Computed values

reaction Ru(hfac)(CO)* → Ru(hfac)* + CO* on Ru(0001), hfac: hexafluoroacetylacetonate | harmonic transition-state theory on optB88-vdW//rev-vdW-DF2 (remark: the same calculation in rev-vdW-DF2 missed its lab check on barriers) | base-10 logarithm of the forward reaction rate constant in s⁻¹ at 200 °C: 8.5 | base-10 logarithm of the forward reaction rate constant in s⁻¹ at 300 °C: 9.1 | base-10 logarithm of the forward reaction rate constant in s⁻¹ at 400 °C: 9.6 | log10 of the site-normalized backward rate constant in s⁻¹ at unit coverages, 300 °C: 9.8
slab model of the monoclinic HfO2 (001) surface (P21/c, free-standing, 6 cation layers), HCl adsorbed on both faces, 1 per 26 Å² on each | one-shot HSE06 on r2SCAN+rVV10 orbitals and geometries (remark: not checked against measurements; sensitive to the arrangement of H) | change in ionization potential relative to the bare film (from the bulk VBM, averaged over both surfaces): 0.12 eV
amorphous InGaZnO4 of low density (5.53 g/cm³), O atom (bonded to 1 In and 2 Ga; 3.58 Å from the defect) at interstitial H (charge -1; as a hydroxyl; nearest metals In at 2.5 Å, In at 2.7 Å, Zn at 2.7 Å, In at 2.7 Å and In at 2.9 Å) | DFT (r2SCAN) (remark: not checked against measurements; a learned potential made the glass; metals trap two of the electrons, and in HSE06 such forms are almost never as stable as charge +1; includes a lasting rearrangement of the glass; without the cell's charged background, about 0.2 eV higher per unit of positive charge; with the core hole its sign may differ) | initial-state O 1s core-level shift (CLS) from the mean O binding energy in the defect-free film: -0.14 eV | ΔE_B(O 1s, initial state) with respect to the same site in the defect-free cell: -0.31 eV
amorphous SiO2 with 4.1 OH per nm², reaction O-[C3H9Si]* + Ta(NMe2)5 → O-Ta(NMe2)4* + [C3H9Si]NMe2 (Ta(NMe2)5 = pentakis(dimethylamido)tantalum) at a full inhibitor layer of (dimethylamino)trimethylsilane (bound by SiMe3(NMe2) + H* → SiC3H9* + C2H7N; 2.8 per nm²), less one molecule per cell,, 1.45 nm² cell | ωB97M-V//r2SCAN+rVV10 (remark: not checked against measurements; a higher saddle may lie on the way; one patch of a glass that a learned potential made; the slab has a lower form) | transition-state energy relative to the separated reactants: 1.91 eV | E_TS − E_IS, with the adsorbed state as initial state (IS): 2.73 eV
cubic Si [Fd-3m, no. 227], decohesion at a (111) layer of germanium atoms substituting for silicon, 1.95 Ge atoms/nm² (1 per 4 primitive surface cells), charge-neutral supercell, cleaved between atomic layers 2.36 Å apart | r2SCAN+rVV10 on r2SCAN geometries (remark: not checked against measurements) | change in rigid work of separation per Ge atom relative to the pure crystal: -0.15 eV | σ_max of the rigid traction–separation curve (estimated at the r²SCAN peak position): 22.4 GPa | relative change in cohesive strength vs. the pure crystal (estimated at the r2SCAN peak-stress separation): -1.5 %
3C-SiC, tellurium replacing carbon (Te_C), defect charge +1, spin moment 1 μ_B, phonon-electron scattering not included | PBEsol (partly with r2SCAN force constants) + T-matrix and Boltzmann transport (remark: the same calculation in r2SCAN missed its lab check on dopants that give free carriers; the defect's scattering is probably a little low; leaves out scattering by the defect's spin or reorientation; may not be converged in the phonon mesh; rough, as it's largely extrapolated to long waves) | phonon thermal conductivity at room temperature and a defect density of 1 × 10²¹ cm⁻³: 50.1 W/m·K